When YPd6Ga4 (P-6m2) is calculated with optB88-vdW, the density of states within about 0.4 eV of the Fermi level is 0.408 states/eV per atom. When Ca3Pd2Ga3Ge (P31m) is calculated with PBEsol, the density of states within about 0.4 eV of the Fermi level is 0.399 states/eV per atom. When a neutral Vac_Hf center in HfZrVS6 (R3) (36 atoms/cell) is calculated with r2SCAN+D3(BJ)-ATM (remark: doubtful: the average over energy may be far from the value at the Fermi level itself, and can even change the other way), the density of states within about 0.4 eV of the Fermi level is 0.149 states/eV per atom. We ran WC on Bi substituting for Nb in NbS (P-3m1) (1 in 18) and found that its density of states within about 0.4 eV of the Fermi level is 0.620 states/eV per atom.